DFT results

crystal & case & functional & remark & ω$_{harm}$ [cm-1] \\
\hline
α-cristobalite SiO2(101) with 2.4 OSiMe3 and 2.4 OH per nm² & band of the O-H stretch of OH bonded to Si (one mode per cell) at the reacting site before the step O-H* + SiMe3(NMe2) → O-SiMe3* + HNMe2, 1.6 nm² cell & rev-vdW-DF2 & such values missed their lab check in r2SCAN+rVV10; one of several forms of this termination & 3669 \\